DFT results

[r²SCAN] Ta2MoN3 (space group R32), +2% uniaxial strain along [0001], other dimensions held: min. optical phonon freq. at Γ (imag. as negative) = 186.9 cm⁻¹
[HSE] Cs3FrCl4 (space group No. 65): min. optical phonon freq. at Γ (imag. as negative) = 29.05 cm⁻¹
[MACE-MPA-0 (machine-learned potential)] Y4SbP2Se (space group No. 10): min. optical phonon freq. at Γ (imag. as negative) = 82.04 cm⁻¹
[GGA-PBEsol] CuAg2Mo2 (space group No. 107): min. optical phonon freq. at Γ (imag. as negative) = 82.00 cm⁻¹